WSSe, two-dimensional structure, bilayer, parallel stacking, S above a hollow site; PBE+D3(BJ) (remark: doubtful); electron affinity χ 3.3 eV
GaSe, two-dimensional structure; PBEsol+D3(BJ); electron affinity χ 3.6 eV
CdCl$_{2}$, two-dimensional structure, 180°-twisted bilayer, Cl-on-Cd stacking; r²SCAN; electron affinity χ 3.9 eV
ZrSSe, sheet, two layers, turned 180°, S over Zr; HSEsol (remark: doubtful); electron affinity χ 5.2 eV
WSeTe, two-dimensional structure; DFT-LDA (remark: doubtful); electron affinity χ 3.4 eV
InGaSSe, two-dimensional structure; HSE06@PBE (remark: doubtful); electron affinity χ 4.2 eV
Bi$_{2}$Te$_{2}$S, two-dimensional structure, parallel bilayer, Te-on-Te stacking; PBE+D3(BJ); electron affinity χ 4.4 eV
InSe, two-dimensional structure, 2L, θ = 180°, Se atop Se; PBE+D3(BJ); electron affinity χ 4.5 eV
MoSe$_{2}$, two-dimensional structure, 2L, θ = 180°, Se atop Se; PBE+D3(BJ); electron affinity χ 3.9 eV
SnSiCS, two-dimensional structure, parallel bilayer, Sn-on-S stacking; PBE+D3(BJ) (remark: doubtful); electron affinity χ 3.5 eV
GeBiSbTe4, sheet, two layers, parallel, Te over Ge; r2SCAN+rVV10 (remark: doubtful); electron affinity χ 5.2 eV
Bi$_{2}$Te$_{3}$, two-dimensional structure; DFT-LDA; electron affinity χ 4.6 eV
BiSbSTe$_{2}$, two-dimensional structure, 180°-twisted bilayer, Te-on-Sb stacking; optB88-vdW; electron affinity χ 4.5 eV
Bi$_{2}$SeTe$_{2}$, two-dimensional structure, 180°-twisted bilayer, Te-on-Se stacking; PBE+D3(BJ) (remark: doubtful); electron affinity χ 5.1 eV
MoTe$_{2}$, two-dimensional structure, parallel bilayer, Te-on-Te stacking; GGA-PBEsol; electron affinity χ 2.8 eV
ZrSeTe, sheet; GGA-PBE (remark: doubtful); electron affinity χ 5.1 eV
GaS, sheet, two layers, turned 180°, S over Ga; optB88-vdW; electron affinity χ 4.1 eV
WSe$_{2}$, two-dimensional structure, 2L, θ = 180°, Se atop Se; r2SCAN+rVV10; electron affinity χ 3.7 eV
PtO$_{2}$, two-dimensional structure; PBE+D3(BJ); electron affinity χ 5.3 eV
InGaSeTe, two-dimensional structure, 180°-twisted bilayer, Se-on-In stacking; PBE+D3(BJ) (remark: doubtful); electron affinity χ 4.6 eV
Hf$_{2}$N$_{2}$IBr, two-dimensional structure; AM05 (remark: doubtful); electron affinity χ 4.4 eV
PtS2, sheet; rev-vdW-DF2; electron affinity χ 4.6 eV
HgGeSe$_{2}$, two-dimensional structure, parallel bilayer, Se-on-Se stacking; rev-vdW-DF2 (remark: doubtful: the smearing may have much effect on the result); electron affinity χ 5.6 eV
MoSTe, sheet; HSEsol (remark: doubtful); electron affinity χ 3.2 eV
TiSe$_{2}$, two-dimensional structure, 2L, θ = 180°, Se atop Se; GGA-PBE; electron affinity χ 5.6 eV
InS, two-dimensional structure; PBE+D3(BJ); electron affinity χ 4.5 eV
ScBiSe2Te, sheet, two layers, turned 180°, Te over a deeper Se; MS2 (remark: doubtful); electron affinity χ 3.9 eV
SbBiSeTe2, sheet, two layers, parallel, Te over Te; r2SCAN+rVV10 (remark: doubtful); electron affinity χ 4.4 eV
WS2, sheet, two layers, turned 180°, S over a hollow; DFT-LDA; electron affinity χ 4.1 eV
Cd2AsI, sheet, two layers, parallel, I over As; PBE+D3(BJ) (remark: doubtful); electron affinity χ 4.0 eV
InGaS2, sheet, two layers, turned 180°, S over a hollow; LAK (remark: doubtful); electron affinity χ 4.5 eV
InGaSe$_{2}$, two-dimensional structure, 2L, θ = 180°, Se-over-hollow registry; PBEsol+D3(BJ) (remark: doubtful); electron affinity χ 4.6 eV